First-principles data

At the GGA-PBEsol level, Ir2PdNiSiGe3 (space group Pm, No. 6) shows a mean atomic volume of 14.7 Å³ per atom.

According to DFT-LDA, the (11-20) surface of SbTiO3 (space group R3m) (8.5 Å film) has a total magnetic moment per atom of 0.03 Bohr magnetons per atom.

According to PET-OMAD-S (machine-learned potential), In3Al2PAs4 (space group Cm, No. 8) has a mean atomic volume of 25.4 Å³ per atom.

At the AM05 level, C substituting for N (site 3 of 3) in Hf3Zr2N5 (space group Immm) (20% C) shows a near-Fermi-level density of states (DOS, window half-width ≈ 0.4 eV) of 0.291 states/eV per atom.

According to HSE06@PBE, the (10-10) surface of In3AlGa2P3As3 (space group P31m) (18.5 Å film) has an electron affinity of 3.84 eV.

At the DFT-LDA level, Hg on the Al site (site 2 of 2) in TiNbRu4Al2 (space group P4/mmm, No. 123) (1-in-8 replacement) (remark: doubtful) shows a near-Fermi-level density of states (DOS, window half-width ≈ 0.4 eV) of 0.509 states/eV per atom.

At the GGA-PBEsol level, a slab model of the (110) surface of PtNiZn2 (t_film ≈ 9 Å, surface ∥ parent {101}_tet, Pd replacing the outermost Ni) (remark: doubtful) shows a near-Fermi-level density of states (DOS, window half-width ≈ 0.2 eV) of 0.323 states/eV per atom.

At the PBEsol+U level, BaSrRuO4 (space group I4mm, No. 107) shows a near-Fermi-level density of states (DOS, window half-width ≈ 0.4 eV) of 0.524 states/eV per atom.